Computed values

Within B3LYP-D4/C-PCM with 12 explicit outer waters, [GaF(OH)(H2O)4]⁺(aq) (singlet state, octahedral geometry) is found to have a mean length of the Ga–F bonds of 1.923 Å, a d_avg(Ga–OH) of 1.906 Å, a ⟨r(Ga–OH2)⟩ of 2.038 Å, a number of solute–H···OH₂ hydrogen bonds to the outer waters of 9 and a hydrogen-bond number NHB (donor: outer waters, acceptor: solute) of 5. Within B3LYP-D4/C-PCM with 12 explicit outer waters, aqueous [GaF5(H2O)]²⁻ (octahedral, singlet) is found to have a mean length of the Ga–F bonds of 1.919 Å, a ⟨r(Ga–OH2)⟩ of 2.079 Å, a number of solute–H···OH₂ hydrogen bonds to the outer waters of 2 and a hydrogen-bond number NHB (donor: outer waters, acceptor: solute) of 9.